First-principles data

CuGa$_{3}$O$_{5}$ in P$\bar{6}$m2
functional: r²SCAN
density: 6.10 g/cm³
cohesive energy: 4.72 eV/atom